DFT results

| Formula | Symmetry | Case | Method | Remark | Result |
|---|---|---|---|---|---|
| NiAuPb2 | P-3m1 | - | r2SCAN | - | near-Fermi-level density of states (DOS, window half-width ≈ 0.2 eV) 0.556 states/eV per atom; mean magnitude of the group velocity on the Fermi surface 6.978 10⁵ m/s |
| Ta2AuAl | Cmm2 | same cell size and shape as Ta2AuZn | optB88-vdW | - | near-Fermi-level density of states (DOS, window half-width ≈ 0.2 eV) 0.539 states/eV per atom; mean magnitude of the group velocity on the Fermi surface 3.983 10⁵ m/s |
| Hf6PtAl2 | P-62m | - | SevenNet-0 (machine-learned potential) | - | min. optical phonon freq. at Γ (imag. as negative) 48.69 cm⁻¹ |
| RbBeP | P-6m2 | - | r2SCAN | without LO-TO splitting | top zone-centre optical mode 587 cm⁻¹ |
| Ba2LaZrO6 | C2/m | -2.4% uniaxial strain along [010] | optB88-vdW | - | near-Fermi-level density of states (DOS, window half-width ≈ 0.2 eV) 1.063 states/eV per atom |
| K2AuLiS2 | C2/m | - | PBEsol | - | ε_∞ (isotropic average) 3.740; isotropically averaged refractive index n(λ → ∞) 1.934 |
| MgMoO4 | C2/c | - | TASK | - | average electron effective mass 4.06 m_e |
| Sr2SiF8 | C2/m | +3% uniaxial strain along [001] | r2SCAN | - | V/N 14.3 Å3/atom |
| rock salt CdS | Fm-3m | +4.5% uniaxial strain parallel to [001] | r2SCAN | - | min. optical phonon freq. at Γ (imag. as negative) -39.58 cm⁻¹ |
| ZrHfNb2N4 | P3m1 | - | PBEsol | - | V/N 11.0 Å3/atom |
| Ta5Nb3Pt4 | I4mm | - | PBEsol | - | formation energy from the elements -0.43 eV atom⁻¹ |
| MnCo2Ga3 | P4/mmm | - | SevenNet-l3i5 (machine-learned potential) | - | V/N 12.5 Å3/atom |
| TaNi2As2 | P-3m1 | - | PBEsol | - | min. optical phonon freq. at Γ (imag. as negative) 92.14 cm⁻¹ |
| SrNiSi2 | R3m | - | r2SCAN | - | near-Fermi-level density of states (DOS, window half-width ≈ 0.2 eV) 0.306 states/eV per atom; mean magnitude of the group velocity on the Fermi surface 4.874 10⁵ m/s; Drude ħω_p (rms average over x, y and z) 3.580 eV; free-carrier plasma energy in the ab plane 4.061 eV; free-carrier plasma energy in the c direction 2.338 eV; product of resistivity and electron mean free path, averaged over directions 25.57 10⁻¹⁶ Ω m² |
| Cu2AlGaSTe3 | P1 | - | PBEsol | doubtful | static dielectric constant 13.5 |
| BaSr2CaO4 | Cmmm | (001) in-plane biaxial strain of -2.4%, no out-of-plane cell relaxation | rigid-ion Morse (force field) | - | strain energy per atom 12.20 meV/atom; avg. in-plane stress (+ = tension) -5.127 GPa |